DFT results

When a 2D sheet of ordered GaSe0.5S0.5 (P3m1, no. 156) (thickness 1 layer) is calculated with HSE06@PBE (remark: doubtful), the conduction band minimum below the vacuum level is 3.28 eV.